Calculated properties

| crystal | symmetry | system | theory | remark | result |
|---|---|---|---|---|---|
| ZrN | Fm-3m | under uniaxial tension along [111], all other stress components relaxed | r2SCAN | past the first instability in r2SCAN | volume change (at 20% tensile strain) 11.3 %; volume change (at 22.5% tensile strain) 13.2 %; volume change (at 25% tensile strain) 15.2 %; volume change (at 27.5% tensile strain) 17.3 %; volume change (at 30% tensile strain) 19.5 %; volume change (at 32.5% tensile strain) 21.6 % |
| CdSe | P63mc | wurtzite structure, in shear on (0001) along [1-100], other stresses relaxed | r2SCAN | - | volume change (at 21% shear strain) -2.3 %; volume change (at 24.5% shear strain) -3.3 %; volume change (at 28% shear strain) -4.5 %; volume change (at 31.5% shear strain) -5.7 %; volume change (at 35% shear strain) -6.9 % |
| WC | P-6m2 | WC structure, strained along the (10-10) normal, in-plane lattice vectors fixed | r2SCAN | - | volume change (at 1.2% tensile strain) 1.2 %; volume change (at 3% tensile strain) 3.0 %; volume change (at 6% tensile strain) 6.0 %; volume change (at 9% tensile strain) 9.0 %; volume change (at 12% tensile strain) 12.0 %; volume change (at 15% tensile strain) 15.0 % |
| TaAl3 | I4/mmm | D0₂₂, strain along the (001) normal only, in-plane cell frozen | r2SCAN | - | volume change (at 1.2% tensile strain) 1.2 %; volume change (at 3% tensile strain) 3.0 %; volume change (at 6% tensile strain) 6.0 %; volume change (at 9% tensile strain) 9.0 %; volume change (at 12% tensile strain) 12.0 %; volume change (at 15% tensile strain) 15.0 % |